First-principles data

* LiCa2AgCl6 [R3, no. 146], (0001) plane strained biaxially by +1%: DFT-PBEsol effective mass of electrons 0.48 m_e
* TiWMn [I4mm, no. 107], (110) plane strained biaxially by +2%: DFT-r2SCAN lattice constant a 3.003 Å, lattice parameter c 9.597 Å, crystal density 11.01 g cm⁻³, avg. NN distance rNN 2.555 Å, shortest center-to-vertex distance in the Ti coordination polyhedron 2.597 Å, maximum first-shell bond length around titanium 3.248 Å